Calculated properties

At the LAK on r2SCAN geometries level, a Zn atom (bonded to 4 O; 3.88 Å from the defect) at an O vacancy (charge 0; the missing O was bonded to 1 Ga and 2 Zn; nearest metals Zn at 1.6 Å, Zn at 1.6 Å, Ga at 2.4 Å, Zn at 2.7 Å and Zn at 2.8 Å) in amorphous gallium zinc oxide with an atomic Ga:Zn ratio of 1:5 (remark: such values missed their lab check; a learned potential made the glass) shows a ⁶⁷Zn NQCC (C_Q) of -13.1 MHz. At the HSE06 on r2SCAN geometries level, a Zn atom (bonded to 4 O; 3.81 Å from the defect) at interstitial H (charge -1; as a hydroxyl; nearest metals Zn at 2.3 Å, Zn at 2.6 Å, In at 2.7 Å, In at 2.9 Å and In at 2.9 Å) in amorphous 5:1:6 indium-gallium-zinc oxide (remark: such values missed their lab check; a learned potential made the glass; it may ionize in a larger cell; metals trap two of the electrons, and in HSE06 such forms are almost never as stable as charge +1; includes a lasting rearrangement of the glass) shows a ⁶⁷Zn NQCC (C_Q) of 16.7 MHz. At the LAK on r2SCAN geometries level, a Zn atom (with a share of the trapped electrons; neighbours O at 1.94, 1.94 and 2.03 Å; nearest metal Ga at 2.36 Å; 5.75 Å from the defect) at interstitial H (charge -1; as a hydroxyl; nearest metals Ga at 2.4 Å, Zn at 2.5 Å, Zn at 2.5 Å, Ga at 2.8 Å and Ga at 3.0 Å) in amorphous gallium zinc oxide with an atomic Ga:Zn ratio of 1:1 (remark: such values missed their lab check; a learned potential made the glass; metals trap two of the electrons) shows a ⁶⁷Zn NQCC (C_Q) of 16.0 MHz and a η$_Q$ of 0.56. According to LAK on r2SCAN geometries, a Zn atom (with a share of the trapped electrons; neighbours O at 1.91, 2.05 and 2.31 Å; nearest metal Zn at 2.34 Å; 4.9 Å from the defect) at interstitial H (charge -1; as a hydroxyl; nearest metals Zn at 2.4 Å, Zn at 2.4 Å, Zn at 2.4 Å, Zn at 2.7 Å and Ga at 2.9 Å) in amorphous gallium zinc oxide with an atomic Ga:Zn ratio of 1:2 (remark: such values missed their lab check; a learned potential made the glass; it may ionize in a larger cell; metals trap two of the electrons, and in HSE06 such forms are almost never as stable as charge +1; includes a lasting rearrangement of the glass; the sign means little, as η is near 1) has a ⁶⁷Zn NQCC (C_Q) of -29.8 MHz and a η$_Q$ of 0.95. According to r2SCAN with semicore states, a Zn atom (bonded to 4 O at 1.90 to 2.09 Å) in amorphous In-Ga-Zn oxide (In:Ga:Zn = 2:1:3) (defect-free, quenched sample 5) (remark: such values missed their lab check; a learned potential made the glass) has a ⁶⁷Zn NQCC (C_Q) of 25.4 MHz. According to r2SCAN with semicore states, a Zn atom (bonded to 4 O at 1.92 to 1.99 Å) in amorphous 1:3:6 indium-gallium-zinc oxide (defect-free, melt-quenched sample 7) (remark: such values missed their lab check; a learned potential made the glass) has a ⁶⁷Zn NQCC (C_Q) of 16.8 MHz. According to LAK on r2SCAN geometries, a Zn atom (bonded to 4 O; 4.00 Å from the defect) at an O vacancy holding two H (charge +2; as one H on metal and a hydroxyl; the missing O was bonded to 4 In; nearest metals In at 2.1 Å, In at 2.5 Å, In at 2.6 Å, In at 3.1 Å and In at 3.7 Å) in amorphous 3:1:1 indium-gallium-zinc oxide (remark: such values missed their lab check; a learned potential made the glass) has a ⁶⁷Zn NQCC (C_Q) of 20.3 MHz. At the HSE06 on r2SCAN geometries level, a Zn atom (bonded to 4 O; 3.79 Å from the defect) at an O vacancy holding one H (charge -1; as H on metal; the missing O was bonded to 4 Zn; nearest metals Zn at 1.7 Å, Zn at 1.8 Å, Zn at 1.9 Å, Zn at 2.1 Å and Zn at 3.2 Å) in amorphous In-Zn oxide (In:Zn = 1:5) (remark: such values missed their lab check; a learned potential made the glass; it may ionize in a larger cell; metals trap two of the electrons, and in HSE06 such forms are almost never as stable as charge +1) shows a ⁶⁷Zn NQCC (C_Q) of -24.1 MHz. At the LAK on r2SCAN geometries level, a Zn atom (bonded to 4 O at 1.96 to 2.08 Å) (the lower in coupling of 2 such) in amorphous In-Zn oxide (In:Zn = 1:3) (defect-free, quenched sample 5) (remark: such values missed their lab check; a learned potential made the glass) shows a ⁶⁷Zn NQCC (C_Q) of 18.3 MHz. At the HSE06 on r2SCAN geometries level, a Zn atom (bonded to 3 O; to 4 O without the defect; 3.38 Å from the defect) at an O vacancy holding one H (charge -1; as H on metal; the missing O was bonded to 4 Zn; nearest metals Zn at 1.7 Å, Zn at 1.8 Å, Zn at 2.3 Å, Zn at 3.2 Å and Zn at 3.4 Å) in amorphous indium zinc oxide with an atomic In:Zn ratio of 1:2 (remark: such values missed their lab check; a learned potential made the glass; it may ionize in a larger cell; metals trap two of the electrons, and in HSE06 such forms are almost never as stable as charge +1; includes a lasting rearrangement of the glass) shows a ⁶⁷Zn NQCC (C_Q) of 46.0 MHz. At the r2SCAN with semicore states level, a Zn atom (bonded to 5 O at 1.92 to 2.34 Å) in amorphous In-Zn oxide (In:Zn = 2:1) (defect-free, quenched sample 4) (remark: such values missed their lab check; a learned potential made the glass) shows a ⁶⁷Zn NQCC (C_Q) of -19.0 MHz. According to r²SCAN, a Zn atom (bonded to 4 O; 2.60 Å from the defect) at an O vacancy (charge +2; the missing O was bonded to 4 Zn; nearest metals Zn at 2.2 Å, Zn at 2.5 Å, Zn at 2.6 Å, Ga at 3.3 Å and Ga at 3.6 Å) in amorphous 1:1:2 indium-gallium-zinc oxide (remark: such values missed their lab check; a learned potential made the glass) has a ⁶⁷Zn NQCC (C_Q) of 27.7 MHz and a η$_Q$ of 0.86. At the HSE06 on r2SCAN geometries level, a Zn atom (bonded to 5 O; 3.94 Å from the defect) at an O vacancy holding one H (charge -1; as H on metal; the missing O was bonded to 2 Ga and 1 Zn; nearest metals Ga at 1.6 Å, Zn at 1.7 Å, Ga at 1.9 Å, Ga at 2.9 Å and Zn at 3.4 Å) in amorphous 1:3:2 indium-gallium-zinc oxide (remark: such values missed their lab check; a learned potential made the glass; it may ionize in a larger cell; metals trap two of the electrons, and in HSE06 such forms are almost never as stable as charge +1) shows a ⁶⁷Zn NQCC (C_Q) of -14.0 MHz. According to LAK on r2SCAN geometries, a Zn atom (bonded to 4 O and 1 H; to 3 O without the defect; 2.07 Å from the defect) at an O vacancy holding one H (charge +1; as H on metal; the missing O was bonded to 2 Ga and 1 Zn; nearest metals Ga at 2.1 Å, Zn at 2.4 Å, Ga at 2.5 Å, Ga at 2.6 Å and Zn at 3.2 Å) in amorphous Ga-Zn oxide (Ga:Zn = 2:1) (remark: such values missed their lab check; a learned potential made the glass) has a ⁶⁷Zn NQCC (C_Q) of 37.8 MHz. At the r²SCAN level, a Zn atom (bonded to 4 O; to 5 O without the defect; 2.68 Å from the defect) at interstitial H (charge -1; as H on metal; nearest metals Zn at 1.6 Å, Zn at 1.8 Å, Zn at 2.7 Å, Zn at 3.0 Å and Ga at 3.1 Å) in amorphous 1:1:4 indium-gallium-zinc oxide (remark: such values missed their lab check; a learned potential made the glass; usually not the lowest form at this charge) shows a ⁶⁷Zn NQCC (C_Q) of -22.8 MHz and a η$_Q$ of 0.34. At the LAK on r2SCAN geometries level, a Zn atom (neighbours O at 1.85, 1.94, 2.02 and 2.04 Å; nearest metal Zn at 2.84 Å; 2.36 Å from the defect) at an O vacancy (charge +2; the missing O was bonded to 1 In, 1 Ga and 2 Zn; nearest metals Ga at 2.1 Å, Zn at 2.4 Å, In at 2.6 Å, Zn at 2.8 Å and In at 3.1 Å) in amorphous 2:1:2 indium-gallium-zinc oxide (remark: such values missed their lab check; a learned potential made the glass; includes a lasting rearrangement of the glass) shows a ⁶⁷Zn NQCC (C_Q) of -29.3 MHz and a η$_Q$ of 0.72.